First-principles data

When an isolated Sc⁰–Br⁰ atom pair (lowest electronic state found, spin-unrestricted) is calculated with scalar-relativistic PBE0 (remark: unlike r2SCAN's), the number of unpaired electrons (nα − nβ) at r = 1.3 Å is 0.00 and the number of unpaired electrons (nα − nβ) at r = 2 Å is 0.00.